Calculated properties

rhombohedral KCrN₂ in R32, #155
functional: r2SCAN
heat of formation: -0.54 eV per atom